First-principles data

PBE run on TiNbRu2 (No. 123), (110) facet, 4.3 Å film finished: electron work function = 3.93 eV
PBEsol run on ZrTi2N2O (No. 107), (110) facet, 10.9 Å film finished: electron work function = 2.46 eV